Calculated properties

When YZnAl in P63/mmc (r2SCAN structure) is calculated with LAK + Boltzmann transport with a constant mean free path (remark: the same calculation in r2SCAN missed its lab check), the apparent carrier density from the size of the mean Hall coefficient at 295 K is 3.44 ×10²² cm⁻³ and the Hall mobility at 295 K per nm of mean free path is 1.13 cm²/(V s).

We ran r2SCAN + Boltzmann transport with a constant mean free path on BaPdAs in P-6m2, #187 (r2SCAN structure) (remark: this method missed its lab check; without dispersion, so weakly bound layers or chains may lie too far apart; so anisotropic that a polycrystal's value can lie far from the mean) and found that its apparent carrier density from the size of the mean Hall coefficient at 295 K is 0.853 ×10²² cm⁻³ and its Hall mobility at 295 K per nm of mean free path is 4.00 cm²/(V s).

When Hf5Sn3 in P63/mcm (r2SCAN structure) is calculated with r2SCAN + Boltzmann transport with a constant mean free path (remark: this method missed its lab check; the bands' parts of the mean Hall coefficient nearly cancel, so unequal scattering could change even its sign), the apparent carrier density from the size of the mean Hall coefficient at 295 K is 6.06 ×10²² cm⁻³ and the Hall mobility at 295 K per nm of mean free path is 0.383 cm²/(V s).

We ran LAK + Boltzmann transport with a constant mean free path on BaTaSe3 in P63/mmc, #194 (r2SCAN structure) (remark: the same calculation in r2SCAN missed its lab check; without dispersion, so weakly bound layers or chains may lie too far apart; so anisotropic that a polycrystal's value can lie far from the mean) and found that its apparent carrier density from the size of the mean Hall coefficient at 295 K is 0.199 ×10²² cm⁻³ and its Hall mobility at 295 K per nm of mean free path is 6.03 cm²/(V s).

We ran LAK + Boltzmann transport with a constant mean free path on sodium zinc antimonide in P4/nmm, #129 (r2SCAN structure) (remark: the same calculation in r2SCAN missed its lab check; its Fermi surface is small, so slight doping could change this greatly; it has a gap, or nearly one, in some functional, so may be no metal; so anisotropic that a polycrystal's value can lie far from the mean) and found that its apparent carrier density from the size of the mean Hall coefficient at 295 K is 0.0234 ×10²² cm⁻³ and its Hall mobility at 295 K per nm of mean free path is 14.5 cm²/(V s).

When V in Im-3m (r2SCAN structure) is calculated with r2SCAN + Boltzmann transport with a constant mean free path (remark: this method missed its lab check), the apparent carrier density from the size of the mean Hall coefficient at 295 K is 9.01 ×10²² cm⁻³ and the Hall mobility at 295 K per nm of mean free path is 1.96 cm²/(V s).

When Lu3BC3 in Cmcm (r2SCAN structure, axes a < b < c) is calculated with PBEsol + Boltzmann transport with a constant mean free path (remark: the same calculation in r2SCAN missed its lab check), the apparent carrier density from the size of the mean Hall coefficient at 295 K is 2.46 ×10²² cm⁻³ and the Hall mobility at 295 K per nm of mean free path is 0.614 cm²/(V s).

When A15 Zr3Hg (r2SCAN structure) is calculated with r2SCAN with spin–orbit coupling + Boltzmann transport with a constant mean free path (remark: the same calculation in r2SCAN missed its lab check), the apparent carrier density from the size of the mean Hall coefficient at 295 K is 2.25 ×10²² cm⁻³ and the Hall mobility at 295 K per nm of mean free path is 1.66 cm²/(V s).

We ran LAK + Boltzmann transport with a constant mean free path on HfAu3 in Pmmn, #59 (r2SCAN structure, axes a < c < b) (remark: the same calculation in r2SCAN missed its lab check; so anisotropic that a polycrystal's value can lie far from the mean) and found that its apparent carrier density from the size of the mean Hall coefficient at 295 K is 26.4 ×10²² cm⁻³ and its Hall mobility at 295 K per nm of mean free path is 0.168 cm²/(V s).

We ran r2SCAN + Boltzmann transport with a constant mean free path on alpha-Ta5Si3 in I4/mcm (r2SCAN structure) (remark: this method missed its lab check) and found that its apparent carrier density from the size of the mean Hall coefficient at 295 K is 1.34 ×10²² cm⁻³ and its Hall mobility at 295 K per nm of mean free path is 2.70 cm²/(V s).

When rutile tantalum(IV) oxide in P42/mnm, #136 (r2SCAN structure) is calculated with r2SCAN with spin–orbit coupling + Boltzmann transport with a constant mean free path (remark: the same calculation in r2SCAN missed its lab check; the lattice has imaginary phonons at 295 K in one or more functionals; so anisotropic that a polycrystal's value can lie far from the mean), the apparent carrier density from the size of the mean Hall coefficient at 295 K is 2.38 ×10²² cm⁻³ and the Hall mobility at 295 K per nm of mean free path is 2.10 cm²/(V s).

When LuCuSb2 in P4/nmm (r2SCAN structure) is calculated with r2SCAN with spin–orbit coupling + Boltzmann transport with a constant mean free path (remark: the same calculation in r2SCAN missed its lab check; the mean Hall coefficient's sign depends on the scattering that is assumed; so anisotropic that a polycrystal's value can lie far from the mean), the apparent carrier density from the size of the mean Hall coefficient at 295 K is 2.92 ×10²² cm⁻³ and the Hall mobility at 295 K per nm of mean free path is 1.08 cm²/(V s).

When Ru3Sn7 in Im-3m, #229 (r2SCAN structure) is calculated with LAK + Boltzmann transport with a constant mean free path (remark: the same calculation in r2SCAN missed its lab check), the apparent carrier density from the size of the mean Hall coefficient at 295 K is 0.825 ×10²² cm⁻³ and the Hall mobility at 295 K per nm of mean free path is 2.93 cm²/(V s).

We ran r2SCAN + Boltzmann transport with a constant mean free path on BaCu in P63/mmc (r2SCAN structure) (remark: this method missed its lab check; without dispersion, so weakly bound layers or chains may lie too far apart; the bands' parts of the mean Hall coefficient nearly cancel, so unequal scattering could change even its sign) and found that its apparent carrier density from the size of the mean Hall coefficient at 295 K is 1.58 ×10²² cm⁻³ and its Hall mobility at 295 K per nm of mean free path is 1.24 cm²/(V s).

We ran HSE06 + Boltzmann transport with a constant mean free path on B33 HfNi in Cmcm, #63 (r2SCAN structure, axes a < c < b) (remark: the same calculation in r2SCAN missed its lab check) and found that its apparent carrier density from the size of the mean Hall coefficient at 295 K is 13.3 ×10²² cm⁻³ and its Hall mobility at 295 K per nm of mean free path is 0.312 cm²/(V s).

We ran r2SCAN + Boltzmann transport with a constant mean free path on SrPtGe3 in I4mm, #107 (r2SCAN structure) (remark: this method missed its lab check; the bands' parts of the mean Hall coefficient nearly cancel, so unequal scattering could change even its sign) and found that its apparent carrier density from the size of the mean Hall coefficient at 295 K is 3.59 ×10²² cm⁻³ and its Hall mobility at 295 K per nm of mean free path is 0.989 cm²/(V s).

We ran r2SCAN + Boltzmann transport with a constant mean free path on La3Pd4Ge4 in Immm, #71 (r2SCAN structure, axes a < b < c) (remark: this method missed its lab check; so anisotropic that a polycrystal's value can lie far from the mean) and found that its apparent carrier density from the size of the mean Hall coefficient at 295 K is 3.04 ×10²² cm⁻³ and its Hall mobility at 295 K per nm of mean free path is 1.16 cm²/(V s).

We ran LAK + Boltzmann transport with a constant mean free path on filled skutterudite LaFe4P12 (r2SCAN structure) (remark: the same calculation in r2SCAN missed its lab check) and found that its apparent carrier density from the size of the mean Hall coefficient at 295 K is 0.716 ×10²² cm⁻³ and its Hall mobility at 295 K per nm of mean free path is 2.38 cm²/(V s).

When L12 ScIr3 in Pm-3m (r2SCAN structure) is calculated with HSE06 + Boltzmann transport with a constant mean free path (remark: the same calculation in r2SCAN missed its lab check), the apparent carrier density from the size of the mean Hall coefficient at 295 K is 13.2 ×10²² cm⁻³ and the Hall mobility at 295 K per nm of mean free path is 0.653 cm²/(V s).

When LaCu2Sn2 in P4/nmm (r2SCAN structure) is calculated with LAK + Boltzmann transport with a constant mean free path (remark: the same calculation in r2SCAN missed its lab check), the apparent carrier density from the size of the mean Hall coefficient at 295 K is 1.55 ×10²² cm⁻³ and the Hall mobility at 295 K per nm of mean free path is 2.32 cm²/(V s).

When Mo3CoB3 in Cmcm, #63 (r2SCAN structure, axes a < b < c) is calculated with r2SCAN + Boltzmann transport with a constant mean free path (remark: this method missed its lab check; the bands' parts of the mean Hall coefficient nearly cancel, so unequal scattering could change even its sign), the apparent carrier density from the size of the mean Hall coefficient at 295 K is 13.1 ×10²² cm⁻³ and the Hall mobility at 295 K per nm of mean free path is 0.306 cm²/(V s).

When L21 Ni2CuSn (r2SCAN structure) is calculated with r2SCAN with spin–orbit coupling + Boltzmann transport with a constant mean free path (remark: the same calculation in r2SCAN missed its lab check; the lattice has imaginary phonons at 295 K in one or more functionals), the apparent carrier density from the size of the mean Hall coefficient at 295 K is 71.7 ×10²² cm⁻³ and the Hall mobility at 295 K per nm of mean free path is 0.122 cm²/(V s).

When Nb5Ni4P4 in I4/m, #87 (r2SCAN structure) is calculated with r2SCAN + Boltzmann transport with a constant mean free path (remark: this method missed its lab check), the apparent carrier density from the size of the mean Hall coefficient at 295 K is 3.52 ×10²² cm⁻³ and the Hall mobility at 295 K per nm of mean free path is 0.756 cm²/(V s).

We ran LAK + Boltzmann transport with a constant mean free path on MoB-type tungsten monoboride (r2SCAN structure) (remark: the same calculation in r2SCAN missed its lab check) and found that its apparent carrier density from the size of the mean Hall coefficient at 295 K is 6.26 ×10²² cm⁻³ and its Hall mobility at 295 K per nm of mean free path is 0.956 cm²/(V s).

When Mg2Rh in I4/mmm, #139 (r2SCAN structure) is calculated with HSE06 + Boltzmann transport with a constant mean free path (remark: the same calculation in r2SCAN missed its lab check), the apparent carrier density from the size of the mean Hall coefficient at 295 K is 3.87 ×10²² cm⁻³ and the Hall mobility at 295 K per nm of mean free path is 1.23 cm²/(V s).

When LuPdSn in P-62m, #189 (r2SCAN structure) is calculated with r2SCAN + Boltzmann transport with a constant mean free path (remark: this method missed its lab check; so anisotropic that a polycrystal's value can lie far from the mean), the apparent carrier density from the size of the mean Hall coefficient at 295 K is 0.712 ×10²² cm⁻³ and the Hall mobility at 295 K per nm of mean free path is 4.01 cm²/(V s).

We ran PBEsol + Boltzmann transport with a constant mean free path on LaAlSi2 in P-3m1, #164 (r2SCAN structure) (remark: the same calculation in r2SCAN missed its lab check; so anisotropic that a polycrystal's value can lie far from the mean) and found that its apparent carrier density from the size of the mean Hall coefficient at 295 K is 0.543 ×10²² cm⁻³ and its Hall mobility at 295 K per nm of mean free path is 4.83 cm²/(V s).

We ran r2SCAN with spin–orbit coupling + Boltzmann transport with a constant mean free path on LaAg2 in Imma, #74 (r2SCAN structure, axes a < b < c) (remark: the same calculation in r2SCAN missed its lab check) and found that its apparent carrier density from the size of the mean Hall coefficient at 295 K is 10.6 ×10²² cm⁻³ and its Hall mobility at 295 K per nm of mean free path is 0.390 cm²/(V s).

We ran HSE06 + Boltzmann transport with a constant mean free path on C15 TaCr2 (r2SCAN structure) (remark: the same calculation in r2SCAN missed its lab check) and found that its apparent carrier density from the size of the mean Hall coefficient at 295 K is 7.95 ×10²² cm⁻³ and its Hall mobility at 295 K per nm of mean free path is 0.736 cm²/(V s).

When Zr5ZnSn3 in P63/mcm, #193 (r2SCAN structure) is calculated with LAK + Boltzmann transport with a constant mean free path (remark: the same calculation in r2SCAN missed its lab check; so anisotropic that a polycrystal's value can lie far from the mean), the apparent carrier density from the size of the mean Hall coefficient at 295 K is 3.66 ×10²² cm⁻³ and the Hall mobility at 295 K per nm of mean free path is 0.790 cm²/(V s).

When L12 TaRh3 (r2SCAN structure) is calculated with PBEsol + Boltzmann transport with a constant mean free path (remark: the same calculation in r2SCAN missed its lab check), the apparent carrier density from the size of the mean Hall coefficient at 295 K is 6.20 ×10²² cm⁻³ and the Hall mobility at 295 K per nm of mean free path is 1.03 cm²/(V s).

When YCo2B2 in I4/mmm, #139 (r2SCAN structure) is calculated with LAK + Boltzmann transport with a constant mean free path (remark: the same calculation in r2SCAN missed its lab check), the apparent carrier density from the size of the mean Hall coefficient at 295 K is 3.20 ×10²² cm⁻³ and the Hall mobility at 295 K per nm of mean free path is 1.38 cm²/(V s).